Calculated properties

| crystal | symmetry | case | theory | remark | result |
|---|---|---|---|---|---|
| thermal CpCo(CO)2/H2O2 ALD of Co on Co(0001) | - | doses: 10 Pa for 2 s then 100 Pa for 10 s, with 5 s purges | a mean-field microkinetic model on optB88-vdW//rev-vdW-DF2 (worse than guessing on published processes) | this model missed its lab check; the model has no sink for the precursor's carbon, so any that stays limits growth; no sign that the precursor is stable; the window has gaps | upper bound of the ALD temperature window, 50–400 °C scan 400 °C |
| clean bixbyite In2O3(111) surface | - | C atom (bonded to 3 F and C; one of 2 alike) of intact adsorbed hexafluoroacetylacetone (enol), θ = 0.56 nm⁻² | r2SCAN on r2SCAN+rVV10 geometries | - | atoms-in-molecules (AIM) charge on C in the ground state 1.89 e; C Bader charge (core-hole state, incl. hole charge) 0.91 e; Bader electrons gained by the adsorbate upon core-hole creation (overestimates the charge transfer) 0.21; initial-state ΔBE(C 1s) range across like atoms (max − min) 0.30 eV |
| gallium zinc oxide (amorphous, 1 Ga per 2 Zn) | - | Zn atom (with a share of the trapped electrons; neighbours O at 1.99, 1.99 and 2.02 Å; nearest metal Zn at 2.43 Å; 1.76 Å from the defect) at an O vacancy holding one H (charge -1; as H on metal; the missing O was bonded to 4 Zn; nearest metals Zn at 1.8 Å, Zn at 1.8 Å, Zn at 2.0 Å, Zn at 2.2 Å and Ga at 3.1 Å) | r2SCAN meta-GGA | a learned potential made the glass; it may ionize in a larger cell; metals trap two of the electrons, and in HSE06 such forms are almost never as stable as charge +1 | gain ΔNs in sphere-integrated s-state occupation, referenced to the same atom in the defect-free system 0.04 |
| clean iridium (111) surface | - | ordered monolayer of the phosphonic acid C7H9O3P (R-PO(OH)2 → RPO3H* + ½ H2, R = benzyl) | optB88-vdW on rev-vdW-DF2 geometries | not checked against measurements; a thicker slab probably binds a little more strongly; a small difference, which magnifies errors | ΔE per added molecule (3.93 → 4.49 molecules/nm², ΔE < 0 favorable) -0.7 eV; ΔE per added molecule (4.49 → 5.24 molecules/nm², ΔE < 0 favorable) -0.5 eV |
| substitutional C on the Si site near the interface of SiO2 on the polar faces of 4H-SiC, model 3 | - | C-coordinated site (CN = 4) in 4H-SiC, d = 1.6 Å from interface 2, (000-1) C face in contact with SiO2 | HISS | one site in one model; one charge is only metastable; includes a wider rearrangement of the stack; the same calculation in HSE06 missed its lab check | position of the 0/-2 charge transition level relative to the valence-band maximum of 4H-SiC 3.82 eV |
| pristine monoclinic WO3(001) | - | etch step CHF3(g) → CHF2 (on 1 O) + F (on 1 W) (CHF3 breaking its C-F bond), lateral cell area of 1.08 nm² | ωB97M-V//r2SCAN+rVV10 | not checked against measurements; a lower path may exist | energy barrier from the adsorbed state 1.75 eV; apparent activation barrier relative to the separated reactants 1.24 eV; Ea,rev 1.59 eV; effective activation energy Ea,eff (largest uphill climb from any state to a later one) 1.75 eV |
| ScI3 adsorbed on the mixed aluminum/scandium-terminated (111) face of Al3Sc already covered with 5.2 C2H5 species per square nanometer | - | simulation cell of 1.16 nm² in the surface plane | rev-vdW-DF2 | this method missed its lab check on clean surfaces | adsorption energy E_ads (negative = bound) -1.39 eV |
| β-gallium(III) oxide | - | antimony-on-gallium substitution (Sb_Ga), 6-fold O-coordinated Ga site, mean distance 2.00 Å, total magnetic moment 0 μB for q = +2 and 1 μB for q = +1 | r2SCAN meta-GGA | one charge is never the lowest (negative U); the host also self-traps holes; such barriers missed their lab check, and real ones can be far lower | classical hole capture barrier at charge +1 from the configuration coordinate diagram 0.49 eV |
| amorphous Si2N2O terminated with 1.7 NH2, 3.4 OH and 3.4 NH groups per nm² | - | etch step (*O)Si(OH)3 + H2O(g) + H2O(g) → *OH + H2O(g) + Si(OH)4(g) (H2O breaking the last Si-O back bond, with a second H2O as the proton's relay; once the site has reacted with 2 H2O), scission of the 1.68 Å bond at the Si with starting Si-O bonds of 1.62, 1.63, 1.63 and 1.68 Å, in-plane cell area 1.18 nm² | rev-vdW-DF2//r2SCAN+rVV10 | r2SCAN+rVV10 missed its lab check on barriers; a higher saddle may lie on the way; its edge-sharing tetrahedra may be unusually reactive; one patch of a glass that a learned potential made; one site of one small amorphous model; the saddle covers only a later part of the step; the surface is metastable, as it has a lower form | activation energy Ea with respect to the adsorbed reactant state 1.35 eV; transition state energy ETS referenced to the free reactants -0.08 eV |
| wurtzite AlN | P63mc | Mo on Al's site, charge -1, spin 2, about C1 symmetry, nucleus: Al with 4 N at 1.82 to 1.91 Å, 3.11 Å from the atom with the most spin | HSE06 hybrid DFT | - | ²⁷Al quadrupolar coupling constant -5.01 MHz; ηQ 0.22; net unpaired spin inside the atomic Voronoi polyhedron 0.050 electrons; atomic s spin population ρs (PAW sphere) 0.003 electrons; Np↑ − Np↓ in the atom's PAW sphere 0.007 electrons; integrated d spin density inside the atomic PAW sphere 0.008 electrons |
| CH3CH(CH3)OH(a) → CH3CH(CH2)OH(a) + H(a) on Ru(0001) precovered with 2.9 trimethylenemethane/nm² | - | 1.02 nm² cell, tmm: trimethylenemethane | r2SCAN+rVV10//rev-vdW-DF2 | the same calculation in rev-vdW-DF2 missed its lab check on clean surfaces' barriers; it binds differently on the clean surface | ETS(covered) − ETS(clean), both relative to the gas phase 1.19 eV |
| amorphous ZrF4 | - | reaction Zr* + 4 F* + 4 Hacac(g) → Zr vacancy + Zr(acac)4(g) + 4 HF(g) at a top Zr atom (originally bonded to 6 F), 1.39 nm² cell | r2SCAN+rVV10 | this method missed its lab check on which materials etch; one site of one small amorphous model | overall reaction energy per atom removed 3.04 eV |
| monoclinic ZrO2 | P21/c | Cd on Zr's site, net spin 1 μB at charge -1 and 0 μB at charge -2 | HISS + one-dimensional multiphonon theory with HSE06 coupling | one charge is never the lowest (negative U); the host also self-traps holes; from an extrapolated curve; near or past the s-wave limit, so it only shows fast capture; such values missed their lab check badly, and real capture can be far faster | direct non-radiative multiphonon capture cross-section for holes at 300 K, defect initially in charge state -2 5e-14 cm² |
| SiO2(101) (α-cristobalite, 4.9 NH2/nm²) | - | reaction N-H* + BCl3 → N-BCl2* + HCl (first ligand exchange), periodic cell with a 1.63 nm² cross section | r2SCAN+rVV10 | not checked against measurements; the surface is metastable, as it has a lower form | initial-state adsorption energy ΔE_ads (negative if energetically favourable) -1.60 eV; overall reaction energy ΔE (isolated reactants → isolated products) -0.59 eV; overall reaction energy at the most favourable site found (isolated reactants → isolated products) -0.67 eV; reaction energy ΔEr before product desorption, referenced to the separated reactants -1.18 eV; energy required to desorb the gaseous product 0.59 eV |
| gas-phase abstraction Pt(CH3)3Cp + O → Pt(CH2)(CH3)2Cp + OH | - | - | transition-state theory with Eckart tunneling on ωB97M-V//ωB97X-D3(BJ) | not checked against measurements | log10 rate constant (cm3 molecule-1 s-1, 100 °C, high-P limit) -12.6; log10 rate constant (cm3 molecule-1 s-1, 200 °C, high-P limit) -12.5; log10 rate constant (cm3 molecule-1 s-1, 300 °C, high-P limit) -12.4; log10 rate constant (cm3 molecule-1 s-1, 400 °C, high-P limit) -12.3 |
| adsorbed HCOO on Mo(321) with preadsorbed I at 5.4 atoms/nm² | - | simulation cell of 1.11 nm² in the surface plane | rev-vdW-DF2 | this method missed its lab check on clean surfaces; the layer rearranges into a higher form than its reference, and a lower one may exist | formation energy E_f with respect to gaseous H2O, CH4 and H2 0.75 eV; E_ads − E_ads(clean surface), positive if weaker 1.18 eV |
| reaction AlH2(acac)* → AlH(acac)* + H* on Al/Cu-terminated θ-CuAl2(101) | - | acac: acetylacetonate | rev-vdW-DF2 | this method missed its lab check; the surface itself rearranges | transition-state energy relative to the adsorbed reactant 0.15 eV; energy of the activated complex relative to the reactant in the gas phase -1.40 eV |
| unsupported (01-11)-oriented slab of 6 cation layers from the P-3m1 hexagonal polymorph of La2O3 | - | indexed using lattice parameters 3.9, 3.9 and 6.1 Å, 2×1 simulation cell, 8 H2O per 55 Å² added to each of the two surfaces | r2SCAN on r2SCAN+rVV10 geometries | not checked against measurements | relative energy with respect to bulk hexagonal P-3m1 and gas-phase H2O at 0 K -404.2 meV per cation |
| Si3H8* scission to SiH3SiH2SiH2* + H* over Ni-terminated δ-phase Ni2Si (100) (lattice axes b < a < c) carrying 2.9 preadsorbed CH2CHCH2 per nm² | - | simulation cell of 1.05 nm² in the surface plane | optB88-vdW//rev-vdW-DF2 | the same calculation in rev-vdW-DF2 missed its lab check on clean surfaces' barriers; the layer rearranges into a higher form than its reference, and a lower one may exist | energy of the activated complex relative to the reactant in the gas phase -1.52 eV; ETS(covered) − ETS(clean), both relative to the gas phase 1.67 eV |
| amorphous indium gallium zinc oxide with an atomic ratio of In:Ga:Zn = 1:3:6 | - | Zn atom (bonded to 4 O at 1.93 to 2.07 Å), no defects, quench #6 | LAK on r2SCAN geometries | such values missed their lab check; a learned potential made the glass; the sign means little, as η is near 1 | C_Q (e²qQ/h) of ⁶⁷Zn 18.2 MHz |
| gaseous Zr2(C6H15NSi)2(NMe2)4 in the saturated vapor over solid Zr2(C6H15NSi)2(NMe2)4 (C6H15NSi has SMILES CC[Si]([N-2])(CC)CC) | - | molecular solid, P21/c, 2 f.u. per primitive cell, assumed isostructural with the titanium analogue | r2SCAN+rVV10//rev-vdW-DF2 | the same calculation in rev-vdW-DF2 missed its lab check on differences between like compounds; melting and decomposition are ignored | yi at T_sat(1 Torr) 1 |
| rearranged form of fluorinated wurtzite ZnO(10-10), with F | - | recoil ejection of O from the surface, momentum imparted along the outward normal to O lying 1.75 Å below the uppermost atom and held to the surface by 4 O-Zn bonds, 1.34 nm² surface cell at 0 K | r2SCAN molecular dynamics | not checked against measurements | threshold recoil energy 7.71 eV; ratio of threshold recoil energy to frozen-atom removal energy 1.10 |
| amorphous In-Ga-Zn oxide (In:Ga:Zn = 2:1:2) | - | O atom (bonded to 2 In, 1 Ga and 1 Zn; 3.23 Å from the defect) at interstitial H (charge +1; as a hydroxyl; nearest metals Zn at 2.5 Å, Zn at 2.6 Å, In at 2.8 Å, In at 2.8 Å and In at 3.2 Å) | LAK on r2SCAN geometries | such values missed their lab check; a learned potential made the glass; includes a lasting rearrangement of the glass | ¹⁷O quadrupole coupling C_Q (eQV_zz/h) -3.21 MHz |
| amorphous Ga-Zn oxide (Ga:Zn = 2:1) | - | O atom (bonded to 1 Ga and 2 Zn; 3.23 Å from the defect) at an O vacancy (charge +2; the missing O was bonded to 3 Ga; nearest metals Ga at 1.7 Å, Ga at 1.9 Å, Ga at 2.5 Å, Ga at 3.3 Å and Zn at 3.3 Å) | LAK on r2SCAN geometries | such values missed their lab check; a learned potential made the glass; includes a lasting rearrangement of the glass; the sign means little, as η is near 1 | ¹⁷O quadrupole coupling C_Q (eQV_zz/h) -3.04 MHz |
| Ti(CH3)Cl3* → TiCl3* + CH3* on Si/Ti-terminated Ti5Si3(0001) | - | - | optB88-vdW//rev-vdW-DF2 | this method puts whole depositions too far uphill; the program warned about an electronic state | reaction energy at infinite separation of the adsorbed species -1.88 eV |
| oxygen interstitial (O_i) in low-density amorphous InGaZnO4, density 5.53 g/cc | - | at a site where it rests at charge 0 as a peroxide ion, with O bonded to Zn at 2.00 Å, In at 2.16 Å, and O bonded to Zn at 2.06 Å, Zn at 2.11 Å, In at 2.28 Å | HSE06 hybrid DFT | a learned potential made the glass; not checked against measurements, and a related check on crystals missed; a single hole may be bound too weakly; one site in one model; includes a lasting rearrangement of the glass | effective electron–electron correlation energy U -0.84 eV |
| gaseous MgCl(OMe) | - | name: chloro(methoxo)magnesium | G0W0@ωB97X-D3(BJ)//ωB97X-D3(BJ) | not checked against measurements | ionization energy of occupied level 8, counted from the highest, degenerate levels grouped 29.8 eV |
| an extra O atom in amorphous W39Si23N38 | - | in one cell, at the highest saddle of the easiest endless path, with nearby atoms Si 1.70, Si 1.81, N 2.34 Å away, without zero-point energy | r2SCAN meta-GGA | not checked against measurements; a most stable site has a host atom moved to another place, and a lower one may have been missed; for H in metallic glasses such barriers are mostly above the measured ones; a learned potential made the glass | energy barrier to diffusion E_diff 3.07 eV |
| indium zinc oxide (amorphous, 1 In per 2 Zn) | - | O atom (bonded to 1 In and 3 Zn; 3.55 Å from the defect) at an O vacancy holding one H (charge -1; as H on metal; the missing O was bonded to 4 Zn; nearest metals Zn at 1.8 Å, Zn at 1.8 Å, Zn at 2.0 Å, Zn at 2.1 Å and Zn at 2.9 Å) | r2SCAN meta-GGA | not checked against measurements; a learned potential made the glass; it may ionize in a larger cell; metals trap two of the electrons, and in HSE06 such forms are almost never as stable as charge +1; without the cell's charged background, about 0.2 eV higher per unit of positive charge; with the core hole its sign may differ | initial-state contribution to the O 1s binding energy shift from the average over O atoms in the defect-free film 0.14 eV; initial-state ΔBE(O 1s) vs. the same atom without the defect -0.07 eV |
| Pca2₁ Hf0.5Zr0.5O2 with Y on 9.38% and V on 9.38% of the cation sites | - | zero external stress, one Hf13Zr13Y3V3O64 SQS supercell, one domain, index 1 for the long axis and 3 for the polar axis, pointing along P relative to fluorite | DFT (PBEsol) | not checked against measurements; the polar phase is strongly distorted | elastic stiffness constant C11 223 GPa; elastic stiffness constant C22 318 GPa; elastic stiffness constant C33 345 GPa; elastic stiffness constant C23 120 GPa; elastic stiffness constant C13 74 GPa; elastic stiffness constant C12 81 GPa |
| reactant complex of the gas-phase abstraction Cu(P(CH3)3)Cp + Cl → Cu(P(CH2)(CH3)2)Cp + HCl | - | doublet state | PW6B95-D3(BJ)//ωB97X-D3(BJ) | not checked against measurements | 298 K enthalpy referenced to the isolated reactants -231.9 kJ/mol |
| a bilayer of GaSe-type Ga2SSe (S-Ga-Ga-Se from the bottom) on GaSe in AbbA CaaC stacking | - | sites lettered from the bottom, anions in capitals, strained to a common lattice | DFT-LDA | not checked against measurements | E − E(AbbA BccB) 2.94 meV per unit cell; perpendicular distance between facing atomic planes of neighbouring layers 3.057 Å; change in electrostatic potential from the bottom vacuum to the top vacuum 216.3 mV; interlayer shear mode frequency in the rigid-layer approximation 14.5 cm⁻¹; rigid-layer breathing mode frequency 26.0 cm⁻¹ |